Calculated properties

According to r2SCAN, tetragonal CdIrRh₆ (space group P4/mmm) (in the IrRh₆Zn lattice) (remark: doubtful: the average over energy may be far from the value at the Fermi level itself, and can even change the other way) has a N(E) within ~0.2 eV of EF of 0.925 states/eV per atom.